Simulation summary

film of fcc Pb(100) on tetragonal Ti5Se4(110) | r2SCAN+rVV10 | work of separation: 0.737 J/m2 | shortest nearest-neighbor distance across the interface: 3.04 angstrom | work function difference (film minus the substrate): 0.225 eV
P4/mmm FeNi(001) on Pm-3m CsPbF3(100) | r2SCAN+rVV10 (remark: this method failed a lab check: work of separation) | work of separation: 0.791 J/m2
film of cubic ZrB12(100) on hexagonal Ru(10-11), fit 3 | r2SCAN+rVV10 | work of separation: 4.76 J/m2 | shortest nearest-neighbor distance across the interface: 1.96 angstrom | work function difference (film minus the substrate): -0.319 eV
Cu(111) on Hf-ended SrHfO3(010) (orthorhombic perovskite structure) | r2SCAN+rVV10 (remark: this method failed a lab check: a work of adhesion's change between two substrates) | work of separation: 1.19 J/m2 | W_ad (capped at 2γ_metal): 1.19 J/m2 | contact angle: 111 deg
film of tetragonal VNi3(112) on hexagonal AuSn(0001) | r2SCAN+rVV10 | work of separation: 2.59 J/m2 | shortest nearest-neighbor distance across the interface: 2.47 angstrom | work function difference (film minus the substrate): 0.778 eV
film of perovskite PrScO3(100) on cubic Si(100), fit 2 | r2SCAN+rVV10 | work of separation: 1.60 J/m2 | shortest nearest-neighbor distance across the interface: 1.70 angstrom | dipole-induced potential shift at the interface: -1.82 eV
film of hexagonal Cd(10-11) on cubic CdS(110) | r2SCAN+rVV10 (remark: this method failed a lab check: work of separation) | work of separation: 0.675 J/m2
film of α-Ti3AlC2(0001) on rhombohedral Bi(0001) | r2SCAN+rVV10 | work of separation: 2.09 J/m2 | shortest nearest-neighbor distance across the interface: 2.80 angstrom | work function difference (film minus the substrate): 0.728 eV
film of cubic TaC(100) on β-Mo2N(001) | r2SCAN+rVV10 | work of separation: 4.04 J/m2 | shortest nearest-neighbor distance across the interface: 2.15 angstrom | work function difference (film minus the substrate): -0.0615 eV
Fm-3m TbTe(100) on Fm-3m Cu(111), fit 2 | r2SCAN+rVV10 | work of separation: 1.75 J/m2 | shortest nearest-neighbor distance across the interface: 2.71 angstrom | work function difference (film minus the substrate): -1.72 eV
film of tetragonal CdSnAs2(110) on tetragonal Ba2SnO4(001), fit 2 | r2SCAN+rVV10 | work of separation: 0.517 J/m2 | shortest nearest-neighbor distance across the interface: 1.97 angstrom | dipole-induced potential shift at the interface: 2.22 eV
Pnma GeS(001) on P4/nmm BaHI(001) | r2SCAN+rVV10 | work of separation: 0.149 J/m2 | shortest nearest-neighbor distance across the interface: 3.62 angstrom | dipole-induced potential shift at the interface: -0.0126 eV
film of rhombohedral GeSb2Te4(0001) on monoclinic SrSiO3(10-1) | r2SCAN+rVV10 | work of separation: 0.313 J/m2 | shortest nearest-neighbor distance across the interface: 3.03 angstrom | dipole-induced potential shift at the interface: 0.0966 eV
film of rhombohedral Ba2NF(10-14) on cubic Ar(100) | r2SCAN+rVV10 | work of separation: 0.129 J/m2 | shortest nearest-neighbor distance across the interface: 3.45 angstrom | dipole-induced potential shift at the interface: 0.364 eV
film of orthorhombic Na2PtO2(001) on SiC(110) (F-43m) | r2SCAN+rVV10 | work of separation: 2.27 J/m2 | shortest nearest-neighbor distance across the interface: 1.84 angstrom | dipole-induced potential shift at the interface: -5.27 eV
film of tetragonal InGaAs2(112) [zincblende (110)] on 1:2 ordered perovskite Ba3MgNb2O9(01-11), fit 3 | r2SCAN+rVV10 | work of separation: 0.609 J/m2 | shortest nearest-neighbor distance across the interface: 1.88 angstrom | dipole-induced potential shift at the interface: 1.06 eV
Cmce P(010) on Fd-3m Si(100), fit 4 | r2SCAN+rVV10 | work of separation: 0.984 J/m2 | shortest nearest-neighbor distance across the interface: 2.28 angstrom | dipole-induced potential shift at the interface: 0.265 eV
Pnma P2O5(100) on Fm-3m Xe(110) | r2SCAN+rVV10 | work of separation: 0.0699 J/m2 | shortest nearest-neighbor distance across the interface: 3.42 angstrom | dipole-induced potential shift at the interface: 0.0756 eV
film of trigonal TiSe2(0001) on tetragonal InGaAs2(100) [zincblende (110)] | r2SCAN+rVV10 (remark: this method failed a lab check: work of separation) | work of separation: 0.279 J/m2
film of X1-La2SiO5(010) on trigonal Mg4Ta2O9(0001) | r2SCAN+rVV10 | work of separation: 1.42 J/m2 | shortest nearest-neighbor distance across the interface: 1.92 angstrom | dipole-induced potential shift at the interface: 0.344 eV
film of tetragonal Mo3B2(201) on fcc Au(100) | r2SCAN+rVV10 | work of separation: 3.14 J/m2 | shortest nearest-neighbor distance across the interface: 2.16 angstrom | work function difference (film minus the substrate): -0.345 eV
Ce(111)/anti-CdI2-type Ta2C(01−12) interface | r2SCAN+rVV10 | work of separation: 3.27 J/m2 | W_ad (capped at 2γ_metal): 2.87 J/m2 | contact angle: 0 deg | metal–substrate distance: 2.11 angstrom
F-43m SiGe(110) on P42/mnm SnO2(110) | r2SCAN+rVV10 | work of separation: 2.30 J/m2 | shortest nearest-neighbor distance across the interface: 1.68 angstrom | dipole-induced potential shift at the interface: -0.834 eV
film of tetragonal ZrO2(001) on PuBr3-type DyCl3(001) | r2SCAN+rVV10 | work of separation: 0.717 J/m2 | shortest nearest-neighbor distance across the interface: 2.15 angstrom | dipole-induced potential shift at the interface: -0.560 eV
film of α-Ti3AlC2(0001) on tetragonal AgTcO4(101) | r2SCAN+rVV10 (remark: this method failed a lab check: work of separation) | work of separation: 5.74 J/m2
film of bcc Mo(110) on bcc Cs(110) | r2SCAN+rVV10 | work of separation: 1.01 J/m2 | shortest nearest-neighbor distance across the interface: 3.42 angstrom | work function difference (film minus the substrate): 2.73 eV
film of hexagonal Zr(10-10) on cubic SrO(100) | r2SCAN+rVV10 (remark: this method failed a lab check: work of separation) | work of separation: 1.32 J/m2
film of hexagonal C(0001) on cubic CdS(111)A, fit 2 | r2SCAN+rVV10 (remark: this method failed a lab check: work of separation) | work of separation: 0.361 J/m2
Fm-3m ScS(100) on P-3m1 CaZn2As2(0001) | r2SCAN+rVV10 (remark: this method failed a lab check: work of separation) | work of separation: 0.832 J/m2
film of delafossite PtCoO2(01-12) on fcc Cu(110), fit 2 | r2SCAN+rVV10 | work of separation: 2.20 J/m2 | shortest nearest-neighbor distance across the interface: 1.97 angstrom | work function difference (film minus the substrate): 0.438 eV
film of antifluorite Ir2P(111) on hexagonal Co(0001) | r2SCAN+rVV10 | work of separation: 3.69 J/m2 | shortest nearest-neighbor distance across the interface: 2.36 angstrom | work function difference (film minus the substrate): -0.106 eV
P4/nmm BaHfN2(001) on P63/mmc MoSe2(0001) | r2SCAN+rVV10 | work of separation: 0.539 J/m2 | shortest nearest-neighbor distance across the interface: 3.46 angstrom | dipole-induced potential shift at the interface: -2.10 eV